| compound | space group | case | method | remark | result |
|---|---|---|---|---|---|
| tetragonal Zr2TaGe2 | P4/mbm, tetragonal | - | optB88-vdW | - | volume per atom 18.7 Å³ per atom |
| LiSrAs | Pnma | (010) surface, 11.2 Å film | sX-LDA | doubtful: it includes the strain energy of another functional's geometry | E_surf 0.81 J m-2 |
| LaYRuPd | F-43m | Co substituting for Ru, 1 in 8 | DFT-PBEsol | - | electronic density of states near the Fermi level (within about 0.4 eV) 0.541 states/eV per atom |
| tetragonal MgGa2SnAs4 | I-42m, tetragonal | - | mTASK | - | calculated bandgap energy 1.44 eV |
| tetragonal MgRh2Al (110) | P4/mmm, tetragonal | slab thickness = 6.4 Å | DFT-HSE06 | doubtful: it includes the strain energy of another functional's geometry | E_surf 2.01 J m-2 |
| rhombohedral AuSn2Sb (10-10) | R-3m, rhombohedral | slab thickness = 4.8 Å | DFT-PBEsol | - | workfunction 4.17 eV |
| monoclinic Sb2Se3 | P2_1/m, monoclinic | As_Se center (site 3 of 3), on 1 of 24 sublattice sites | DFT-r2SCAN | doubtful: the cells may differ in a second way, such as a distortion that only some of them made, so their differences needn't come from the stated change | ΔE_sub 0.95 eV |
| In5P2Sb3 | Cm | neutral Sb-on-In antisite (site 3 of 5), 40-atom cell | DFT-PBEsol | doubtful | net spin magnetization integrated over the cell 0.221 μB; largest single-site spin moment (m_max) 0.049 μB |